compound  symmetry  functional  volume [Å³/atom]
CdMgS2  P3m1  r²SCAN+rVV10  23.8
CaZnGeSe3  P-6  PET-OMat-S (machine-learned potential)  25.5